DFT results

PBEsol+D3(BJ) predicts that C6H2B2Cl2O4 (space group P-1) (at 1 GPa) (remark: doubtful) has an electron band mass of 1.76 mₑ.